First-principles data

We ran N12-SX on the (100) surface plane of tetragonal BaMgAsF (P4/nmm, tetragonal) (thickness t = 6.5 Å) (remark: doubtful: it includes the strain energy of another functional's geometry) and found that its surface formation energy is 0.83 J/m2.

When the (001) surface plane of orthorhombic MgZnS$_{2}$ (Pnma, orthorhombic) (thickness t = 13.7 Å) is calculated with LDA (remark: doubtful: it includes the strain energy of another functional's geometry), the surface formation energy is 0.59 J/m2.

When the (110) surface plane of tetragonal Mg$_{2}$Sc$_{2}$Cu (I4/mmm, tetragonal) (thickness t = 6.9 Å) is calculated with PET-OMAD-S (machine-learned potential), the surface formation energy is 1.06 J/m2.

When the (110) surface plane of orthorhombic CaLa$_{3}$Pt$_{2}$ (Pmc2$_{1}$, orthorhombic) (thickness t = 13.0 Å) is calculated with vdW-DF-cx (remark: doubtful: it includes the strain energy of another functional's geometry), the surface formation energy is 1.19 J/m2.

We ran AM05 on the (11$\bar{2}$0) surface plane of rhombohedral Ba$_{2}$AgCu (R3m, rhombohedral) (thickness t = 6.9 Å) and found that its surface formation energy is 0.68 J/m2.

When the (11$\bar{2}$0) surface plane of rhombohedral NiCu$_{4}$Al$_{2}$ (R3m, rhombohedral) (thickness t = 5.3 Å) is calculated with r²SCAN, the surface formation energy is 1.57 J/m2.

We ran vdW-DF-cx on the (101) surface of Hf2Au2In (P42/mnm) (10.2 Å film) (remark: doubtful: it includes the strain energy of another functional's geometry) and found that its surface formation energy is 1.92 J/m2.

We ran r²SCAN on the (010) surface plane of orthorhombic YAsS (Pnma, orthorhombic) (thickness t = 9.4 Å) and found that its surface formation energy is 1.31 J/m2.

We ran HSEsol+SOC on the (100) surface of La2Ni2Ga (Cmmm) (9.8 Å film) (remark: doubtful: it includes the strain energy of another functional's geometry) and found that its surface formation energy is 1.22 J/m2.

When the (001) surface plane of cubic V (Im$\bar{3}$m, cubic) (thickness t = 7.4 Å) is calculated with LDA (remark: doubtful: it includes the strain energy of another functional's geometry), the surface formation energy is 2.76 J/m2. In experiments on V (bcc, Im-3m), the mean surface energy is 2.5 J/m².

We ran r²SCAN on the (10$\bar{1}$0) surface plane of rhombohedral CsIBr$_{2}$ (R$\bar{3}$m, rhombohedral) (thickness t = 11.1 Å) and found that its surface formation energy is 0.11 J/m2.

When the (010) surface of Y6ZnSe5 (C2/m) (12.1 Å film) is calculated with PET-MAD-S 1.6 (machine-learned potential), the surface formation energy is 0.92 J/m2.

We ran r²SCAN on the (001) surface of NbCo (Pnma) (10.0 Å film) and found that its surface formation energy is 2.50 J/m2.

We ran r²SCAN on the (100) surface plane of tetragonal TaSiP (P4/nmm, tetragonal) (thickness t = 6.8 Å) and found that its surface formation energy is 2.15 J/m2.

When the (110) surface plane of tetragonal LiBi (P4/mmm, tetragonal) (thickness t = 21.3 Å) is calculated with PET-MAD-S 1.6 (machine-learned potential), the surface formation energy is 0.37 J/m2.

We ran PET-OMat-S (machine-learned potential) on the (010) surface plane of monoclinic ScInAl$_{2}$N$_{4}$ (C2/m, monoclinic) (thickness t = 4.6 Å) and found that its surface formation energy is 2.26 J/m2.

We ran SevenNet-l3i5 (machine-learned potential) on the (11$\bar{2}$0) surface plane of trigonal SrCa$_{3}$Cu$_{4}$ (P3m1, trigonal) (thickness t = 6.2 Å) and found that its surface formation energy is 0.44 J/m2.

When the (100) surface plane of orthorhombic LaAuGaAl$_{2}$ (Imm2, orthorhombic) (thickness t = 8.6 Å) is calculated with PET-OMat-S (machine-learned potential), the surface formation energy is 1.02 J/m2.

We ran GGA-PBEsol on the (100) surface plane of orthorhombic IrBiS (Pca2$_{1}$, orthorhombic) (thickness t = 6.1 Å) and found that its surface formation energy is 0.97 J/m2.

When the (001) surface of TaNb5Mo6 (Immm) (20.3 Å film) is calculated with GGA-PBEsol, the surface formation energy is 2.85 J/m2.

When the (110) surface plane of cubic CoGaGe (F$\bar{4}$3m, cubic) (thickness t = 9.8 Å) is calculated with PET-OMat-S (machine-learned potential), the surface formation energy is 1.11 J/m2.

When the (11$\bar{2}$0) surface plane of hexagonal NbAuAl (P$\bar{6}$m2, hexagonal) (thickness t = 8.7 Å) is calculated with LDA (remark: doubtful: it includes the strain energy of another functional's geometry), the surface formation energy is 2.10 J/m2.

We ran HSE06 on the (100) surface plane of monoclinic FePt$_{2}$Ni$_{6}$ (C2/m, monoclinic) (thickness t = 7.7 Å) (remark: doubtful: it includes the strain energy of another functional's geometry) and found that its surface formation energy is 1.79 J/m2.

We ran HISS on the (11$\bar{2}$0) surface plane of rhombohedral Ru$_{2}$Ni$_{2}$Cu$_{3}$ (R3m, rhombohedral) (thickness t = 5.1 Å) (remark: doubtful: it includes the strain energy of another functional's geometry) and found that its surface formation energy is 2.16 J/m2.